{"formula": "a-InGaZnO₄", "case": "H atom (neighbours Ga at 1.56 Å (which has 4 O); nearest O at 2.62 and 2.68 Å) at an O vacancy holding one H (charge -1; as H on metal; the missing O was bonded to 1 In and 3 Ga; nearest metals Ga at 2.0 Å, Ga at 2.2 Å, Ga at 2.5 Å, In at 2.5 Å and In at 2.9 Å)", "xc": "LAK on r2SCAN geometries", "remark": "such values missed their lab check, which had only other elements; a learned potential made the glass; metals trap two of the electrons, and in HSE06 such forms are almost never as stable as charge +1", "electric quadrupole coupling constant C_Q of the ²H nucleus [MHz]": 0.078, "electric field gradient asymmetry parameter": 0.04}